Within PBEsol on HSE06 geometries, La on Hf's site next to Sc on Hf's site in monoclinic HfO2 (P21/c) (charge -1, spin 1/2, about C1 symmetry, nucleus: O with 1 O at 2.11 Å, 3 Hf at 2.16 to 2.18 Å and 1 Sc at 2.63 Å, 2.11 Å from the atom with the most spin) (remark: this charge is never the stable one) is found to have an isotropic ¹⁷O hyperfine coupling a of -57.1 MHz, an axial ¹⁷O hyperfine coupling b (A∥ = a + 2b) of -65.5 MHz, a quadrupole coupling eQVzz/h of ¹⁷O of -5.70 MHz and a net spin on the atom (in its Voronoi cell) of 0.414 electrons.

The V_O–V_O complex in θ-aluminum oxide (C2/m, #12) (charge -1, spin 1/2, on the O site with 3 Al at a mean 1.83 Å and the O site with 3 Al at a mean 1.79 Å, about C1 symmetry, nucleus: O with 4 Al at 1.84 to 2.00 Å, 4.42 Å from the atom with the most spin) was studied in DD-PBE0 on HSE06 geometries, where its isotropic ¹⁷O hyperfine coupling a equals -42.7 MHz, its axial ¹⁷O hyperfine coupling b (A∥ = a + 2b) equals -3.49 MHz, its quadrupole coupling eQVzz/h of ¹⁷O equals -0.54 MHz and its net spin on the atom (in its Voronoi cell) equals 0.029 electrons.

The Sc_Zr–Nb_Zr complex in monoclinic zirconium dioxide (charge +1, spin 1/2, about C1 symmetry, nucleus: O with 3 Zr at 2.06 to 2.23 Å, 2.61 Å from the atom with the most spin) was studied in hybrid DFT (HSE06) (remark: a lower, rearranged state exists), where its isotropic ¹⁷O hyperfine coupling a equals -16.4 MHz, its axial ¹⁷O hyperfine coupling b (A∥ = a + 2b) equals -13.8 MHz, its quadrupole coupling eQVzz/h of ¹⁷O equals -1.81 MHz, its field-gradient asymmetry η equals 0.69, its net spin on the atom (in its Voronoi cell) equals 0.080 electrons and its net s spin on the atom (in its PAW sphere) equals 0.003 electrons.

The V_Ga–S_O complex in beta-gallium(III) oxide (charge 0, spin 1/2, on the Ga site with 4 O at a mean 1.84 Å and the O site with 3 Ga at a mean 1.87 Å, about C1 symmetry, nucleus: O with 1 S at 1.60 Å and 1 Ga at 2.02 Å, 1.6 Å from the atom with the most spin) was studied in DD-PBE0 on HSE06 geometries (remark: a lower, rearranged state exists), where its isotropic ¹⁷O hyperfine coupling a equals -22.1 MHz, its axial ¹⁷O hyperfine coupling b (A∥ = a + 2b) equals -21.2 MHz, its quadrupole coupling eQVzz/h of ¹⁷O equals -10.3 MHz and its net spin on the atom (in its Voronoi cell) equals 0.115 electrons.

Within r²SCAN on HSE06 geometries, the Y_Hf–F_O complex in ordered Hf0.5Zr0.5O2 (Pc, #7) (polar orthorhombic phase, Hf and Zr in alternate (001) planes, charge +1, spin 1/2, on the O site with 2 Hf and 1 Zr at a mean 2.11 Å, about C1 symmetry, nucleus: O with 2 Zr at 2.12 to 2.17 Å, 1 O at 2.35 Å and 1 Y at 2.35 Å, with the most spin) (remark: a lower, rearranged state exists; in a test radical the isotropic part was over 25% off the all-electron value) is found to have an isotropic ¹⁷O hyperfine coupling a of -77.9 MHz and an axial ¹⁷O hyperfine coupling b (A∥ = a + 2b) of -86.1 MHz.

Within DD-PBE0 on HSE06 geometries, Zr on Y's site next to interstitial O in cubic Y2O3 (Ia-3) (charge 0, spin 1/2, on the Y site with 6 O at a mean 2.28 Å, about C1 symmetry, nucleus: O with 4 Y at 2.23 to 2.32 Å, 2.82 Å from the atom with the most spin) (remark: this charge is never the stable one) is found to have an isotropic ¹⁷O hyperfine coupling a of -5.51 MHz, an axial ¹⁷O hyperfine coupling b (A∥ = a + 2b) of -4.48 MHz, a quadrupole coupling eQVzz/h of ¹⁷O of -0.74 MHz and a net spin on the atom (in its Voronoi cell) of 0.024 electrons.

Within r²SCAN on HSE06 geometries, a Sc_Sn center in rutile tin dioxide (P4_2/mnm, #136) (charge +1, spin 1, about C2v symmetry, nucleus: O with 2 Sn at 2.06 Å and 1 Sc at 2.08 Å, 2.9 Å from the atom with the most spin, mean of 2 alike) (remark: in a test radical the isotropic part was over 25% off the all-electron value) is found to have an isotropic ¹⁷O hyperfine coupling a of -4.99 MHz and an axial ¹⁷O hyperfine coupling b (A∥ = a + 2b) of -4.16 MHz.

Within DD-PBE0 on HSE06 geometries, the V_O–Y_Ge complex in alpha-quartz germania (charge 0, spin 1/2, about C1 symmetry, nucleus: O with 2 Ge at 1.75 to 1.77 Å, 1.77 Å from the atom with the most spin) (remark: this charge is never the stable one) is found to have an isotropic ¹⁷O hyperfine coupling a of -22.9 MHz, an axial ¹⁷O hyperfine coupling b (A∥ = a + 2b) of -15.5 MHz, a quadrupole coupling eQVzz/h of ¹⁷O of -6.49 MHz and a net spin on the atom (in its Voronoi cell) of 0.083 electrons.

Within PBEsol on HSE06 geometries, substitutional vanadium on the Ti site in anatase titanium dioxide (I4_1/amd, #141) (charge -1, spin 1, about C2v symmetry, nucleus: O with 1 V at 1.93 Å and 2 Ti at 1.94 to 1.95 Å, 1.93 Å from the atom with the most spin) is found to have an isotropic ¹⁷O hyperfine coupling a of 2.18 MHz, an axial ¹⁷O hyperfine coupling b (A∥ = a + 2b) of -2.33 MHz, a quadrupole coupling eQVzz/h of ¹⁷O of 0.02 MHz and a net spin on the atom (in its Voronoi cell) of -0.009 electrons.

The Na_Mg–B_Mg complex in MgO (magnesium oxide) (charge -1, spin 1/2, about Cs symmetry, nucleus: O with 5 Mg at 1.95 to 2.05 Å, 2.75 Å from the atom with the most spin, mean of 2 alike) was studied in PBEsol on HSE06 geometries, where its isotropic ¹⁷O hyperfine coupling a equals -48.9 MHz, its axial ¹⁷O hyperfine coupling b (A∥ = a + 2b) equals -3.91 MHz, its quadrupole coupling eQVzz/h of ¹⁷O equals 1.34 MHz and its net spin on the atom (in its Voronoi cell) equals 0.039 electrons.

The N_O–F_O complex in HfSiO4 (hafnium silicate) (I4_1/amd, #141) (charge -1, spin 1/2, about Cs symmetry, nucleus: O with 1 Si at 1.64 Å and 2 Hf at 2.07 to 2.34 Å, 2.88 Å from the atom with the most spin, mean of 2 alike) was studied in r²SCAN on HSE06 geometries (remark: this charge is never the stable one; in a test radical the isotropic part was over 25% off the all-electron value), where its isotropic ¹⁷O hyperfine coupling a equals -48.5 MHz and its axial ¹⁷O hyperfine coupling b (A∥ = a + 2b) equals -9.28 MHz.